Computed values

F solute at the Σ9 (114)[1-10] STGB in fcc Rh, 0.82 at/nm² of solute by RPBE (remark: the same calculation in r2SCAN missed its lab check) → impurity segregation energy at its preferred segregation site, relative to its preferred site in bulk rhodium (negative if bound) -0.77 eV